Simulation summary

crystal, case, method, remark, d_min(O–Ru) [angstrom], length of the longest oxygen–ruthenium bond [angstrom], substrate–adsorbate bond distance d(O–Si) [angstrom]
"Ru(0001), with a quarter layer of O in hcp hollows (2×2)", "surface O atom (bonded to 2 Ru, and to Si of the adsorbate; 0.5 Å above the adsorbate-free surface's top heavy atom) beside reacted SiMe2Cl2 (split into C2H6ClSi (on O and Ru) and Cl (on Ru)), coverage 0.99 per nm²", r2SCAN+rVV10, other products may be lower, 2.14, 2.15, 1.62